Simulation summary

β-phase Si3N4(0001) at coverages of 6.0 NH2 nm⁻² and 6.0 NH nm⁻², reaction N-InMe2* + N2H4 → N-InMe(NHNH2)* + CH4 (co-reactant's ligand exchange; following N-H* + InMe3 → N-InMe2* + CH4; the grafted In is bonded to one N and two NH2 of the surface), 1.50 nm² supercell by r2SCAN+rVV10 → length of the new In-N bond in the product 2.15 Å